When interstitial C in beta-Si3N4 (space group P63/m) (in its lowest form at each charge) is calculated with DD-r2SCAN (remark: not checked against measurements), the acceptor ionization energy (0/−) is 3.09 eV, the rate of change with pressure of E_T − E_V for the (0/-1) level is -2 meV/GPa and the d[E_C − ε(0/-1)]/dP is 16 meV/GPa. When interstitial Li inside the layer in free-standing monolayer 2H-MoSe2 is calculated with HSE (remark: the defect holds the carrier little better than the perfect sheet does; the same atoms are lower as another defect; such values missed their lab check), the transition level ε(−/2−) measured from the VBM is 2.32 eV, the transition level ε(−/2−) measured down from the CBM is -0.34 eV and the charge-state transition energy E(-1/-2) on the absolute vacuum scale is -3.41 eV. We ran DD-RSH-CAM on Cu_i in tetragonal ZrO2 (remark: a lower state may be missing; less sure for a partly filled d or f shell; this method missed its lab check) and found that its transition level ε(3+/2+) measured from the VBM is 1.53 eV, its transition level ε(3+/2+) measured down from the CBM is 5.14 eV, its transition level ε(2+/+) measured from the VBM is 3.71 eV, its transition level ε(2+/+) measured down from the CBM is 2.96 eV, its transition level ε(+/−) measured from the VBM is 5.86 eV and its transition level ε(+/−) measured down from the CBM is 0.81 eV. We ran DD-RSH-CAM on Rh_W in tungstenite (WS2) (space group P63/mmc, hexagonal) (remark: less sure for a partly filled d or f shell; a charge may not be stable; a lower state may be missing) and found that its transition level ε(−/2−) measured from the VBM is 1.52 eV and its transition level ε(−/2−) measured down from the CBM is 0.10 eV. We ran DD-r2SCAN on Te_O in baddeleyite-type HfO2 (at the O site with 4 Hf neighbors (average distance 2.20 Å), spin moment 1 μB in the +3 charge state and 0 μB in the +2 charge state, with the +2 charge state in a metastable structure) (remark: it has rearranged away from the named sites; one charge is never the lowest (negative U)) and found that its transition level ε(3+/2+) measured from the VBM is 2.81 eV and its transition level ε(3+/2+) measured down from the CBM is 3.77 eV. When the V_C–N_C pair in zinc-blende SiC (lowest-energy configuration for each charge state) is calculated with DD-r2SCAN (remark: not checked against measurements), the acceptor ionization energy (0/−) is 2.34 eV, the rate of change with pressure of E_T − E_V for the (0/-1) level is 8 meV/GPa and the d[E_C − ε(0/-1)]/dP is -10 meV/GPa. We ran DD-RSH-CAM on Pt on In's site in zinc-blende InAs (space group F-43m) (remark: spin-orbit coupling matters here, and is left out; less sure for a partly filled d or f shell; this method missed its lab check) and found that its transition level ε(+/0) measured from the VBM is 0.28 eV and its donor ionization energy (+/0) is 0.25 eV. When V_O in InGaZnO4 (space group P2/m, monoclinic) (cation-ordered structure, O site coordinated by 3 In + 1 Zn, average distance 2.12 Å, total magnetic moment 0 μB for q = +2 and 1 μB for q = +1, metastable configuration for q = +2) is calculated with r²SCAN (remark: one charge is never the lowest (negative U); this method missed its lab check), the transition level ε(2+/+) measured from the VBM is 1.60 eV and the transition level ε(2+/+) measured down from the CBM is 0.19 eV. When N_O in normal spinel MgAl2O4 is calculated with r2SCAN with HSE06 band edges (remark: an unsure finite-size correction; the carriers may be the host's own; a charge may not be stable; the host's gap may be too narrow; this method missed its lab check), the transition level ε(4+/3+) measured from the VBM is 0.64 eV, the transition level ε(4+/3+) measured down from the CBM is 6.55 eV, the transition level ε(3+/2+) measured from the VBM is 0.79 eV and the transition level ε(3+/2+) measured down from the CBM is 6.40 eV. When Sn_B in h-BN is calculated with DD-RSH-CAM (remark: this method missed its lab check), the transition level ε(+/0) measured from the VBM is 3.20 eV, the donor ionization energy (+/0) is 3.53 eV, the acceptor ionization energy (0/−) is 3.56 eV and the transition level ε(0/−) measured down from the CBM is 3.17 eV. We ran r²SCAN on an additional zinc atom in the amorphous Al2O3 matrix (average of the lowest-energy sites of the cells) (remark: not checked against measurements; a learned potential made the glass) and found that its transition level ε(2+/0) measured from the VBM is 2.82 eV. When free-standing 2H-MoS2 monolayer with Al at the Mo site is calculated with HSE (remark: such values missed their lab check), the acceptor ionization energy (0/−) is 1.26 eV, the transition level ε(0/−) measured down from the CBM is 0.96 eV and the charge-state transition energy E(0/-1) on the absolute vacuum scale is -5.11 eV. We ran DD-RSH-CAM on W_i in α-Al2O3 (remark: a lower state may be missing; spin-orbit coupling matters here, and is left out; less sure for a partly filled d or f shell; the host's gap may be too wide; this method missed its lab check) and found that its transition level ε(2+/+) measured from the VBM is 6.89 eV, its transition level ε(2+/+) measured down from the CBM is 3.09 eV, its transition level ε(+/0) measured from the VBM is 7.61 eV, its donor ionization energy (+/0) is 2.37 eV, its transition level ε(0/2−) measured from the VBM is 8.41 eV and its transition level ε(0/2−) measured down from the CBM is 1.57 eV. We ran r²SCAN on the C_i–Ga_Si pair in c-Si (total magnetic moment 1 μB for q = 0 and 0 μB for q = -1, metastable configuration at q = -1) (remark: this method missed its lab check) and found that its acceptor ionization energy (0/−) is 0.77 eV and its transition level ε(0/−) measured down from the CBM is 0.01 eV. When a vacancy at a Se site in free-standing monolayer puckered SnSe is calculated with HSE (remark: one charge is never the lowest in HSE06 (negative U); an unsure charge correction; such values missed their lab check), the transition level ε(−/2−) measured from the VBM is 1.08 eV, the transition level ε(−/2−) measured down from the CBM is 0.52 eV and the charge-state transition energy E(-1/-2) on the absolute vacuum scale is -3.69 eV. In experiments on Ga2O3 (β, C2/m), the defect level above the valence band is 1.05 eV (for Mg, acceptor, peak specific to Mg doping, approximate, PICTS). When Mg_Ga in beta-Ga2O3 (Wyckoff position 4i, 6-fold coordinated by O, average bond length 2.00 Å) is calculated with HSE (remark: a lower state may be missing; the host's gap may be too narrow; not checked against measurements), the acceptor ionization energy (0/−) is 0.80 eV and the transition level ε(0/−) measured down from the CBM is 3.43 eV. When H on O's site in α-TeO2 (space group P41212) is calculated with HSE (remark: the host's gap may be too narrow; this method missed its lab check), the transition level ε(+/−) measured from the VBM is 2.83 eV and the transition level ε(+/−) measured down from the CBM is 1.37 eV. We ran G₀W₀@r2SCAN + r2SCAN relaxation energies on vanadium incorporated on the tin sublattice in tetragonal rutile SnO2 (remark: less sure for a partly filled d or f shell; the host's gap may be too narrow; not converged with the cell's size; not checked against measurements) and found that its transition level ε(+/0) measured from the VBM is 1.61 eV. When free-standing 2H-WSe2 monolayer with Mn at the W site is calculated with HSE (remark: such values missed their lab check), the transition level ε(−/2−) measured from the VBM is 2.27 eV, the transition level ε(−/2−) measured down from the CBM is -0.20 eV and the charge-state transition energy E(-1/-2) on the absolute vacuum scale is -3.20 eV. When Ag_i in wurtzite GaN (space group P63mc, hexagonal) is calculated with DD-RSH-CAM + a hydrogenic model with r2SCAN's band mass (remark: a lower state may be missing; less sure for a partly filled d or f shell; this method missed its lab check), the transition level ε(+/0) measured from the VBM is 3.61 eV and the donor ionization energy (+/0) is 0.03 eV. When free-standing ML InSe containing a same-plane V_SeV_Se divacancy is calculated with r2SCAN+rVV10 + SOC (remark: such values missed their lab check), the transition level ε(2+/+) measured from the VBM is -0.20 eV, the transition level ε(2+/+) measured down from the CBM is 2.25 eV, the charge-state transition energy E(+2/+1) on the absolute vacuum scale is -6.44 eV, the transition level ε(+/0) measured from the VBM is 0.28 eV, the donor ionization energy (+/0) is 1.77 eV and the charge-state transition energy E(+1/0) on the absolute vacuum scale is -5.96 eV. We ran HSE on V_Si in HfSiO4 (space group I41/amd, tetragonal) (lowest-energy configuration for each charge state) (remark: a doubtful state; not checked against measurements) and found that its transition level ε(−/4−) measured from the VBM is 3.09 eV. We ran dielectric-dependent range-separated hybrid r2SCAN on Cl-for-S substitution in a freestanding monolayer of GaS (remark: such values missed their lab check) and found that its transition level ε(+/0) measured from the VBM is 2.67 eV, its donor ionization energy (+/0) is 1.63 eV, its charge-state transition energy E(+1/0) on the absolute vacuum scale is -4.67 eV, its acceptor ionization energy (0/−) is 3.00 eV, its transition level ε(0/−) measured down from the CBM is 1.30 eV and its charge-state transition energy E(0/-1) on the absolute vacuum scale is -4.34 eV. We ran DD-r2SCAN on Cu_Si in quartz (SiO2) (space group P3221, trigonal) (lowest-energy configuration for each charge state) (remark: a doubtful electronic state; not checked against measurements) and found that its acceptor ionization energy (0/−) is 3.38 eV, its rate of change with pressure of E_T − E_V for the (0/-1) level is 2 meV/GPa and its d[E_C − ε(0/-1)]/dP is 127 meV/GPa.